First-principles data

1. HfF4(100), reaction Hf* + F* + CF3COOH(g) → Hf(CF3COO)* + HF(g) at a top Hf atom (originally bonded to 6 F), 1.52 nm² supercell: ωB97M-V//r2SCAN+rVV10 (remark: not checked against measurements) ligand uptake energy (negative = exothermic) -0.19 eV
2. Mo atom dissolved interstitially in amorphous GeO2, q = 0 e, averaged over the simulation cells: r2SCAN+rVV10 on r2SCAN geometries (remark: not checked against measurements; a learned potential made the glass; an electronic state is unsure; a saddle is unconfirmed; a lower path may be missing; charge or spin leaves the guest in some cells) barrier to diffuse 10 Å from its lowest-energy site 6.87 eV
3. α-quartz SiO2 (#154), Sn–O complex (Sn_Si–O_i), Q = +2, S = 1, ~C1: r2SCAN on HSE06 geometries total spin population on the O atoms 1.98 electrons, total spin population on the Si atoms 0.02 electrons, total spin population on the Sn atoms 0.00 electrons
4. w-GaN with a 180° domain wall on (11-20), armchair domain wall between opposite polarities, -3% biaxial strain transverse to the polar axis: HSE06 on r2SCAN+rVV10 geometries (remark: not checked against measurements; small changes of the gap are unreliable) computed energy gap (of a single domain, on the supercell's k-mesh) 3.33 eV, computed energy gap (with the walls, on the supercell's k-mesh) 3.44 eV, VBM shift relative to a single domain -0.03 eV, CBM relative to the single-domain CBM 0.08 eV
5. bare Si(001)-2×1 surface with one As atom buried just below the reaction site, reaction SiH2Cl2(g) → SiHCl2* + H* (dissociative adsorption) at the two atoms of one dimer (bare Si and bare Si), 2.36 nm² supercell: r2SCAN+rVV10 (remark: this method missed its lab check on barriers) activation energy from the adsorbed state 0.24 eV, TS energy vs. separated reactants -0.10 eV, activation energy for the back reaction 2.06 eV, overall kinetic barrier (largest cumulative energy climb between any state and a later one) 0.24 eV
6. short-circuited CoSi2(001)/ZrO2(001)/CoSi2(001) capacitor with a ferroelectric Pca2_1 film and Co-terminated electrodes, ferroelectric: 8 cation layers, single domain, electrodes: fluorite-type CoSi2 strained to the ferroelectric, interfaces: abrupt, polarization reference: cubic fluorite: self-consistent HSE06 on r2SCAN+rVV10 geometries (remark: the same calculation in HSE06 missed its lab check; a hybrid is unreliable in the metal) electron Schottky barrier height with polarization pointing away from the interface 1.84 eV, n-type Schottky barrier with polarisation pointing towards the interface 3.12 eV, Schottky barrier for holes ΦBp (P away from the contact) 3.73 eV, hole barrier Φh at the interface with positive bound polarization charge 2.45 eV
7. gaseous nPrSH⁺, doublet, cation of: 1-propanethiol: ωB97X-D3(BJ) highest Hirshfeld spin population on one CH2 group 0.10, Hirshfeld spin population on the SH group 0.85
8. the gas-phase reaction Ru(allyl)2(cod) + H2 → Ru(allyl)H(cod) + propene, cod: 1,5-cyclooctadiene: ωB97M(2)//PBE0-D3(BJ) (remark: not checked against measurements; a species has a lower, rearranged form) reaction enthalpy ΔHr at T = 298 K 86.3 kJ mol⁻¹
9. gaseous CoI2, name: cobalt diiodide: CCSD(T)//ωB97X-D3(BJ) (remark: not checked against measurements) vertical IE 9.45 eV, adiabatic electron affinity 2.81 eV
10. N2/W(110) adsorption system: RPBE//rev-vdW-DF2 (remark: the same calculation in rev-vdW-DF2 missed its lab check) adsorption energy ΔE_ads (exothermic negative) -0.90 eV, formation energy referenced to gas-phase NH3 and H2 0.71 eV
11. gas-phase dissociative ionization e⁻ + Ag(CNMe) → Ag⁺ + CNMe + 2 e⁻, CNMe: methyl isocyanide: B2GP-PLYP-D3(BJ)//ωB97X-D3(BJ) (remark: not checked against measurements) minimum energy thermochemically required for the reaction at 0 K 7.85 eV
12. gaseous InH2⁻, singlet, anion of: indium dihydride: ωB97X-D3(BJ) distance from central In to ligand H 1.881 Å, H–In–H angle 93 °